rutile GeO2 (space group P42/mnm), Al on Ge's site next to Si on Ge's site, charge 0, spin 1/2, about Cs symmetry, nucleus: Ge with 6 O at 1.83 to 2.02 Å, 2.02 Å from the atom with the most spin
functional: r2SCAN on HSE06 geometries
quadrupole coupling eQVzz/h of ⁷³Ge: 21.6 MHz
net spin on the atom (in its Voronoi cell): -0.007 electrons